{"compound": "AuNi2Pt3", "space_group": "No. 123", "method": "r2SCAN", "mean Bader charge on nickel atoms [e]": 0.48, "mean Bader charge on platinum atoms [e]": -0.33, "mean Bader charge on gold atoms [e]": 0.01}
{"compound": "AuHf2Pd9", "space_group": "No. 123", "method": "r2SCAN", "remark": "metallic, and in good metals electrons carry most of the heat", "bulk/shear modulus ratio": 2.54, "longitudinal wave velocity [km/s]": 4.57, "shear sound velocity [km/s]": 2.32, "average speed of sound [km/s]": 2.60, "characteristic Debye temperature Θ [K]": 309, "κph,min [W/(m·K)]": 0.82}